First-principles data

tetragonal AgCuHgSiS$_4$ (I$\bar{4}$); r²SCAN; D$_{calc}$: 5.31 g/cm^3; energy relative to competing phases: 7 meV/atom; cohesive energy of the solid: 3.41 eV/atom
rhombohedral Mg2CdWO6 (R3); r²SCAN; D$_{calc}$: 6.47 g/cm^3; energy relative to competing phases: 26 meV/atom; cohesive energy of the solid: 5.36 eV/atom
hawleyite (CdS); optB86b-vdW; D$_{calc}$: 4.75 g/cm^3; energy relative to competing phases: -339 meV/atom [experiment: density = 4.82 g/cm³ (cubic)]
orthorhombic Li$_2$TiTeO$_6$ (Pnn2); r²SCAN; D$_{calc}$: 4.55 g/cm^3; energy relative to competing phases: -17 meV/atom; cohesive energy of the solid: 4.90 eV/atom
SrGe3S4 (Pm); r²SCAN+rVV10; D$_{calc}$: 4.12 g/cm^3; energy relative to competing phases: 87 meV/atom; cohesive energy of the solid: 4.10 eV/atom
trigonal Ni$_5$Cu$_4$ (P$\bar{3}$m1); r²SCAN; D$_{calc}$: 9.27 g/cm^3; energy relative to competing phases: 15 meV/atom; cohesive energy of the solid: 4.30 eV/atom; D(E$_F$): 0.79 per eV per atom
trigonal Ta$_2$CSe$_2$ (P3m1); vdW-DF-cx; D$_{calc}$: 10.48 g/cm^3; energy relative to competing phases: -90 meV/atom; D(E$_F$): 0.02 per eV per atom
monoclinic K$_{16}$Si$_8$TeSe$_7$S$_{16}$ (Cm); r²SCAN+rVV10; D$_{calc}$: 2.50 g/cm^3; energy relative to competing phases: 7 meV/atom; cohesive energy of the solid: 3.81 eV/atom